Simulation summary

When self-diffusion in the molybdenum crystal lattice is calculated with RPBE+D4 (remark: the same calculation in r2SCAN missed its lab check), the migration barrier of the Mo self-interstitial is -0.01 eV.